Computed values

Within HSE06@PBE, the (0001) facet of β-Ge3N4 (t_film = 7.7 Å) is found to have an E_vac − E_VBM of 6.82 eV.
ordered Cs0.75Rb0.25F (space group Pm-3m) was studied in r²SCAN, where its bulk modulus K equals 27 GPa.